Calculated properties

According to r²SCAN, the (10-10) face of hexagonal La3MnAlS7 [P63] has an ionization potential of 4.8 eV. At the r2SCAN+rVV10 level, the (001) face of tetragonal Na2LaInPb4 [I4/mmm] shows a surface energy of 0.5 J/m². At the r²SCAN level, monoclinic Ba11SrLu23AgO48 [Pm] shows a volume of 15 Å³ per atom. At the r2SCAN+rVV10 level, CsVO3 [Pbcm] shows a bulk modulus of 30 GPa. Measurements on it find a bulk modulus of 62.9 GPa (single crystal, linear P-V fit, diamond-anvil single-crystal XRD). According to r²SCAN, the neutral point defect V_O in rhombohedral Ag7Nb8O24 [R3] (O-rich growth conditions) has a defect formation energy of 0.3 eV. At the r²SCAN level, orthorhombic Li4ZrO4 [Cmcm] shows a calculated least direct gap of 5.36 eV. According to the study of doping limits (r2SCAN, against HSE06's band edges), pyrochlore Nd2Pt2O7 has a n-type doping limit below the conduction-band bottom of -0.10 eV and a p-type doping limit above the valence-band top of -0.71 eV. According to a search for hops corrected in HSE06 (with a learned potential, which alone relaxed some or all structures), orthorhombic ZnSiN2 (ion: Li, by: interstitial, directions: 1) has a migration barrier for interstitial Li along the easiest path, by HSE06 of 1.08 eV. According to r²SCAN, tetragonal TiVCo2SnBi [P-4m2] has a volume of 17 Å³ per atom. At the r²SCAN level, Co3Pt4 [R-3m] shows a largest atomic moment of 2.14 μB, a magnetisation of 0.00 T, a size of the spin polarisation at Fermi level of 0.00 % and a lead of parallel spins over the best other order of -7 meV per magnetic atom. At the HSE level, hexagonal Y2Si3O9 [P63/mcm] shows a calculated band gap of 6.4 eV. At the r2SCAN+U level, orthorhombic PbMn3(PO4)3 [Imma] shows a calculated least direct gap of 0.50 eV.